Compound & Symmetry & Theory & Net moment [μB per atom] \\
\hline
HgLi2Cl4 & I-42m, no. 121 & r2SCAN+rVV10 & 0.00 \\
AlFeKH6 & Imma, no. 74 & DFT (r2SCAN) & 0.00 \\
Pt2MoSi3 & Pmc21, no. 26 & DFT (r2SCAN) & 0.00 \\
GaAgLiF5 & C2/c, no. 15 & DFT (r2SCAN) & 0.00 \\
MgBa2SeO6 & Fm-3m, no. 225 & DFT (r2SCAN) & 0.00 \\
Ra2CuTeO6 & I4/mmm & r2SCANh & 0.00 \\
CdLi2GeO4 & Pmn21, no. 31 & DFT (r2SCAN) & 0.00 \\
PaKAs2 & R-3m, no. 166 & DFT (r2SCAN) & 0.00 \\